Simulation summary

| Crystal | Symmetry | System | Functional | Cell volume per atom [Å^3/atom] |
|---|---|---|---|---|
| YPt₂Sn intermetallic | P6₃/mmc | - | PBEsol | 20 |
| niobium palladium platinum silicide Nb₄Pd₃PtSi₈ | I4̄2m | - | r²SCAN | 15 |
| BST50 (BaSrTi₂O₆) | P4/mmm | - | PBEsol | 12 |
| hafnium chromium aluminum carbide HfCr₃Al₂C₂ | P3m1 | - | r²SCAN | 12 |
| cadmium magnesium zinc sulfide CdMg₂ZnS₄ | P3m1 | P3m1 ordered phase, 40% dissimilar pairs | PBEsol | 22 |
| TlSe-type InGaSe₂ | - | (001) plane strained biaxially by +2.4% | PET-OMat-S (machine-learned potential) | 28 |
| Pt3 S6 Se4 Ta2 | P3m1 | - | rev-vdW-DF2 | 20 |
| Zr3TiSb4 | P-6m2 | P-6m2 order with 0% unlike pairs | PBEsol | 23 |